First-principles data

HSE06-D3(BJ)//r2SCAN+rVV10 run on H-terminated Ge(110) (one H per surface Ge atom), etch step (*Ge)(*GeH)2GeH + HCl(g) → (*Ge)(*GeH)GeHCl + *GeH2 (HCl breaking the Ge-Ge chain bond), 1.36 nm² cell (remark: r2SCAN+rVV10 missed its lab check on barriers) finished: activation barrier (from the adsorbed state) = 2.04 eV, transition-state energy (relative to the separated reactants) = 1.86 eV, reverse barrier = 1.47 eV, overall barrier (largest rise from any state to a later one) = 2.04 eV
rev-vdW-DF2//r2SCAN+rVV10 run on Si(100)-(2×1), with one H on each dimer atom, reaction Si-H* + HfCp2Cl2 → Si-Hf(C5H5)Cl2* + CpH (HfCp2Cl2 = dichlorobis(cyclopentadienyl)hafnium), 1.18 nm² cell (remark: r2SCAN+rVV10 missed its lab check on barriers) finished: activation barrier (from the adsorbed state) = 2.00 eV, transition-state energy (relative to the separated reactants) = 1.47 eV
ωB97M-V//r2SCAN+rVV10 run on SiO2(101) surface (α-cristobalite) bearing 4.9 OH/nm² as single silanols, reaction Hf-O-H* + SiCl4 → Hf-O-SiCl3* + HCl (next cycle's ligand exchange; following O-H* + HfCl4 → O-HfCl3* + HCl and then O-HfCl3* + H2O → O-HfCl2(OH)* + HCl and then O-HfCl2(OH)* + H2O → O-HfCl(OH)2* + HCl and then O-HfCl(OH)2* + H2O → O-Hf(OH)3* + HCl; the grafted Hf is bonded to one O and one OH of the surface), 1.63 nm² cell (remark: r2SCAN+rVV10 missed its lab check on barriers) finished: activation barrier (from an intermediate) = 1.20 eV, transition-state energy (relative to the separated reactants) = -0.24 eV, reverse barrier (from an intermediate) = 1.16 eV, overall barrier (largest rise from any state to a later one, desorption included) = 1.20 eV